A Zn atom (bonded to 5 O at 1.93 to 2.39 Å) in underdense amorphous InGaZnO₄ of density 5.24 g/cm³ (defect-free, quenched sample 2) was studied in HSE06 on r²SCAN geometries (remark: such values missed their lab check; a learned potential made the glass), where its ⁶⁷Zn quadrupolar coupling constant C_Q equals -25.6 MHz.
Within transition-state theory on optB88-vdW//r²SCAN+rVV10, the reaction OH* + HCOOH → O2CH* + H2O on methylated amorphous SiO₂ with 2.8 × 10¹⁴ Si-CH₃/cm² and 1.4 × 10¹⁴ OH/cm² (SiOCH model) (1.45 nm² cell, gas at 10 Pa) (remark: r2SCAN+rVV10 missed its lab check on sticking probabilities; one patch of a glass that a learned potential made; the saddle covers only part of the step; the slab may have a lower form) is found to have a lg(r_net / s⁻¹) per site, competing pathways excluded, T = 150 °C of -3.1, a lg(r_net / s⁻¹) per site, competing pathways excluded, T = 250 °C of -2.7, a lg(r_net / s⁻¹) per site, competing pathways excluded, T = 350 °C of -2.4 and a lg(r_net / s⁻¹) per site, competing pathways excluded, T = 450 °C of -2.1.